Computed values

Zn8SeTe7 [Pmm2], +2.4% shear strain between [100] and [001]
functional: DFT (PBEsol)
strong-absorption onset (α = 10 μm⁻¹): 2.402 eV
reflectivity R(λ = 589 nm): 31.46 %
n at 589 nm: 3.535
n at 193 nm: 1.451